At the DFT-LDA level, SeS$_3$ [No. 229] shows a bulk modulus of 98 GPa.
At the MACE-MPA-0 (machine-learned potential) level, Mg2Zn3O5 [R3m] shows a bulk modulus of 124 GPa.
According to PET-OMat-S (machine-learned potential), PtPd$_2$NiSi$_4$ [No. 6] has a bulk modulus of 153 GPa.
At the MACE-MPA-0 (machine-learned potential) level, ordered Sn$_{0.5}$Ge$_{0.5}$O$_2$ [No. 14] shows a bulk modulus of 220 GPa.
At the PET-OMAD-S (machine-learned potential) level, Al$_2$NP [No. 166] shows a bulk modulus of 158 GPa.
According to r2SCAN meta-GGA, ordered Cs$_{0.5}$Li$_{0.5}$Br$_{0.75}$Cl$_{0.25}$ [No. 99] has a bulk modulus of 17 GPa.
At the DFT (PBEsol) level, TaWMoP$_3$ [No. 156] shows a bulk modulus of 236 GPa.
According to DFT (PBE), AgLiS [No. 216] has a bulk modulus of 53 GPa.